Simulation summary

When K3TeO3F3 [R3] is calculated with DFT-PBEsol (remark: doubtful: two programs disagree under PBEsol), the atomic volume is 17.2 Å³/atom.

We ran DFT-PBEsol on NiIr<sub>2</sub>Mo<sub>3</sub> [No. 187] and found that its atomic volume is 14.1 Å³/atom.